Computed values

o-Hf₀.₅Zr₀.₅O₂ (Pca2₁, polar), (111) film, biaxial strain ε = 0%, one quasi-random cation arrangement in a Hf₁₆Zr₁₆O₆₄ cell / r²SCAN+rVV10 / Hf effective coordination number 6.8 / mean interatomic distance from Hf to its bonded neighbors 2.133 Å / Zr effective coordination number 6.8 / mean interatomic distance from Zr to its bonded neighbors 2.146 Å / O effective coordination number 3.4 / mean interatomic distance from O to its bonded neighbors 2.138 Å
monoclinic (P21/c) HfO2, clamped to the polar phase's (011) plane at +3% biaxial strain, in its own lowest orientation / r²SCAN+rVV10 / Hf effective coordination number 6.8 / mean interatomic distance from Hf to its bonded neighbors 2.130 Å / O effective coordination number 3.4 / mean interatomic distance from O to its bonded neighbors 2.127 Å